Simulation summary

Within optB88-vdW//rev-vdW-DF2, the elementary step ZnCl$_2$* → ZnCl* + Cl* on Zn-covered Rh(111) with 11.9 preadsorbed Zn atoms per nm² (1.01 nm² cell) (remark: the same calculation in rev-vdW-DF2 missed its lab check on clean surfaces' barriers; the surface itself rearranges; the layer rearranges into a higher form than its reference, and a lower one may exist) is found to have a reverse reaction barrier with respect to separately adsorbed products of 0.17 eV.
the reaction MoO* → Mo* + O* on Mo(110) precovered with 7.1 C per nm² (1.12 nm² cell) was studied in RPBE//rev-vdW-DF2 (remark: the surface itself rearranges; the layer rearranges into a lower form than its reference; the layer has a lower arrangement that the search missed; the layer rearranges into a higher form than its reference, and a lower one may exist; the search may have missed a lower arrangement of the layer; may include a further rebuilding of the surface; only an estimate, as no saddle converged), where its reverse reaction barrier with respect to separately adsorbed products equals 1.05 eV.
Within rev-vdW-DF2, the reaction Si3H8* + Cl* → SiH3SiH2SiH2* + HCl* on Si-terminated C54-TiSi2(111) precovered with 10.3 Cl per nm² (1.36 nm² cell) (remark: this method missed its lab check on clean surfaces' barriers; the surface itself rearranges; the layer rearranges into a lower form than its reference; an adsorbed state may be short-lived; the layer has a lower arrangement that the search missed; the barrier may be too high, as the path starts above the reactants' lowest state; may include a further rebuilding of the surface) is found to have a reverse reaction barrier with respect to separately adsorbed products of 2.10 eV.